I on the C site (I_C) in 3C-SiC (charge +3) was studied in DFT-HSE06 (remark: from a small supercell, whose images affect the defect strongly), where its d(I–Si) for the 4 closest Si atoms equals 2.38 Å and its I–Si bond-stretching force constant (4 nearest Si neighbours) equals 11.2 eV/Å².